First-principles data

DFT (PBEsol) predicts that GaAgPdHf (F-43m) has a direction-averaged ρλ of 15.67 10⁻¹⁶ Ω m².
r2SCAN meta-GGA gives Al2BP3 (Imm2) ((001) plane strained biaxially by +0.75%) a volume of 17.4 Å³/atom.
PBEsol+DMFT predicts that TiZn2O4 (Fd-3m) (lattice fixed to that of Zn2HfO4) has a largest screened d-shell local moment in the paramagnetic phase of 0.036 Bohr magnetons and a largest instantaneous d-electron local moment of 1.189 Bohr magnetons.
r2SCAN+SOC predicts that BiLi2NaBr6 (R-3) has a volume of 29.3 Å³/atom.